Formula & Space group & Functional & Volume [Å³/atom] \\
\hline
Ca$_2$Cd$_2$ZnO$_5$ & R$\bar{3}$m & DFT-r2SCAN & 12.6 \\